PBE0-D3(BJ) run on gas-phase reaction RhCl3 → RhCl2 + Cl (remark: a ground state's spin is unsure) finished: interatomic distance from rhodium to the chlorine atom of the leaving ligand in the reactant = 2.152 angstrom, summed Wiberg-Mayer bond order to the departing ligand = 0.91, reciprocal of the compliance constant of the bond that breaks = 282 N/m, QTAIM charge of the leaving ligand in the reactant = -0.30 e, electronic bond dissociation energy without fragment relaxation = 272 kJ mol⁻¹